Simulation summary

Task: estimate the r²SCAN result for orthorhombic GaIr5Zr2 (Pbam).
Answer: shortest Ir–Ga bond length 2.65 Å, shortest Zr–Ir bond length 2.74 Å and first-neighbor distance r(Ir–Ir) 2.75 Å

Task: estimate the r²SCAN result for tetragonal ordered W0.5Mo0.5Pt2 (P4/mmm).
Answer: shortest Mo–Pt bond length 2.73 Å and shortest W–Pt bond length 2.73 Å

Q: What does r²SCAN+rVV10 give for triclinic C10H6F3LiN6 (P-1)?
A: The shortest C–H bond length is 1.09 Å, the shortest C–N bond length is 1.15 Å, the shortest C–F bond length is 1.33 Å and the shortest Li–N bond length is 1.99 Å.

Q: What does r²SCAN give for tetragonal ErS2 (P4/nmm)?
A: The first-neighbor distance r(S–S) is 2.70 Å and the shortest Er–S bond length is 2.81 Å.